DFT results

PBEsol run on ZrSnSe2Te2, ultrathin sheet, uniaxial ε = +1.2% along the shortest lattice translation finished: transverse strain in the plane = -0.407 %